[SevenNet-l3i5 (machine-learned potential)] In3AlGaN2Sb3 in Cm (remark: doubtful: it relaxed to a cell whose proportions differ from the given one's by over 8%): formation energy from the elements = 0.03 eV per atom
[GGA-PBE] Ge1 Si10 Sn1 in Cm, #8: formation energy from the elements = 0.06 eV per atom
[revPBE] β-Ga2O3 in C2/m (remark: doubtful: it includes the strain energy of another functional's geometry): formation energy from the elements = -1.66 eV per atom [experimental value: formation enthalpy = -1089.1 kJ/mol (monoclinic, 298 K)]
[r²SCAN] GeScGaSe4 in I-4m2 (remark: doubtful: it includes the strain energy of another functional's geometry): formation energy from the elements = -0.79 eV per atom
[PET-OMat-S (machine-learned potential)] ZrSnGe3SiN8 in Pm: formation energy from the elements = -0.34 eV per atom
[rSCAN] C2 Zr3 in P63/mmc, #194 (remark: doubtful: it includes the strain energy of another functional's geometry): formation energy from the elements = -0.89 eV per atom
[revTPSS] BaPbSn2O6 in I4mm: formation energy from the elements = -1.95 eV per atom
[LAK] As1 Pb1 Sb1 Si1 in R3m, #160 (remark: doubtful: it includes the strain energy of another functional's geometry): formation energy from the elements = 0.05 eV per atom
[MS2] Na1 Se3 Ta1 in R3c, #161 (remark: doubtful: it includes the strain energy of another functional's geometry): formation energy from the elements = -0.72 eV per atom
[GGA-PBEsol] RuNi3Si4 in Pm: formation energy from the elements = -0.62 eV per atom
[DFT-LDA] Ag1 Co1 Ge2 in Pmn21, #31 (remark: doubtful: it includes the strain energy of another functional's geometry): formation energy from the elements = 0.02 eV per atom
[GGA-PBEsol] Cd1 Mg2 Te6 Zn3 in P3m1, #156: formation energy from the elements = -0.52 eV per atom